DFT results

Compound, System, Functional, Remark, "log10(k_1/s⁻¹), forward step, T = 200 °C", "log10(k_1/s⁻¹), forward step, T = 300 °C", "log10(k_1/s⁻¹), forward step, T = 400 °C"
"SiH3CH3(ads) → SiH2CH3(ads) + H(ads) on TiSi2(111) (C54 phase, Si termination, F precoverage 15.4 nm⁻²)", in-plane cell area 1.36 nm², harmonic transition-state theory on optB88-vdW//rev-vdW-DF2, "the same calculation in rev-vdW-DF2 missed its lab check on clean surfaces' barriers; the surface itself rearranges; the layer rearranges into a lower form than its reference; the layer has a lower arrangement that the search missed; counts from the reactant's rearranged layer; the top may be too high, as its layer is in a higher form than the reactant's; may include a further rebuilding of the surface", -11.0, -7.3, -4.6